We ran r²SCAN on FeAlB (311) (Pmma) (remark: on (311), C next to Fe, H to B and Fe) and found that its dissociative adsorption barrier of gas-phase CH<sub>4</sub> (r2SCAN) is 0.667 eV and its CH<sub>4</sub> dissociation TS energy (r2SCAN) is 0.67 eV.
When Sn<sub>4</sub>SeS<sub>3</sub> (Pm) is calculated with r2SCAN+rVV10, the mean atomic volume is 25.3 Å3/atom.